At the r²SCAN+rVV10 level, the band of the Si-O stretch of OH bonded to Si (the higher in wavenumber of 2 such; one mode per cell) at the reacting site before the step Zn-O-H* + Hf(NMe2)4 → Zn-O-Hf(NMe2)3* + HNMe2 (earlier: ZnMe2 binds at O-H and loses Me as CH4, then H2O replaces the grafted group's Me with OH, releasing CH4) on α-cristobalite SiO2(101) with 4.9 single silanols per nm² (1.6 nm² cell) (remark: not checked against measurements) shows an integrated IR absorption intensity per cell, polarised along the surface normal of 77 km/mol.

According to rev-vdW-DF2, the band of the bend of SiH bonded to three Si (the higher in wavenumber of 2 such; 2 modes per cell) at the reacting site after the step Ge2H6(g) → GeH3* + GeH3* (at two bonded surface atoms (bare Ge and bare Ge)) on otherwise H-terminated Si(110) (cell area 1.3 nm²) (remark: not checked against measurements; the product may have lower forms) has an integrated IR absorption intensity per cell, polarised along the surface normal of 0.1 km/mol.

According to rev-vdW-DF2, the band of the bend of OH bonded to Ga and In (mixed with the bend of OH bonded to two Zn; the 3rd highest in wavenumber of 3 such; 2 modes per cell) at the reacting site before the step O-H* + O-SiH2(NEt2)* → (O)2SiH2* + HNEt2 (earlier: SiH2(NEt2)2 binds at O-H and loses NEt2 as HNEt2) on amorphous InGaZnO4 surface model (OH coverage = 6.9 nm⁻²) (cell area 1.2 nm²) (remark: not checked against measurements; one small patch, and a learned potential made the glass) has an integrated IR absorption intensity per cell, polarised along the surface normal of 21 km/mol.